Crystal, Symmetry, System, Functional, Remark, Result
monoclinic LaTaO4 (001), P2_1/c, t_film = 3.8 Å, r2SCAN+rVV10, -, VBM depth below vacuum 6.2 eV
YAu2Al4Si, P4/nmm, "neutral gold antisite on the silicon site, 32-site supercell", v2-sregTM, -, D(E) averaged from about 0.4 eV below to about 0.4 eV above EF 0.261 states/eV per atom
Ce2GeCl2, P-3m1, -, r2SCAN+D3(BJ), doubtful: the cell isn't fully relaxed, V/N 28 Å³ per atom
Sn2GeSi9, P1, "aluminum on the tin site (next to 2 Ge and 2 Si), sublattice concentration 1/4", rev-vdW-DF2, doubtful: it includes the strain energy of another functional's geometry, substitution energy -0.3 eV